Computed values

PBEsol run on trigonal CdCuS₂ (space group #156), (112̄0) surface, film 3.8 angstroms in thickness finished: density of electronic states g(E) within roughly 0.2 eV on either side of the Fermi level = 0.562 states/eV per atom
r²SCAN run on rhombohedral antimony arsenide (SbAs) (space group #160), (112̄0) surface, film 18.3 angstroms in thickness finished: density of electronic states g(E) within roughly 0.2 eV on either side of the Fermi level = 0.171 states/eV per atom
PBE run on hexagonal ordered Ta₀.₅Nb₀.₅C (space group #187), (112̄0) surface, film 4.7 angstroms in thickness finished: density of electronic states g(E) within roughly 0.2 eV on either side of the Fermi level = 0.801 states/eV per atom
PBE run on orthorhombic Pd₂Zn (space group #62), (010) surface, film 8.4 angstroms in thickness (remark: doubtful) finished: density of electronic states g(E) within roughly 0.2 eV on either side of the Fermi level = 0.337 states/eV per atom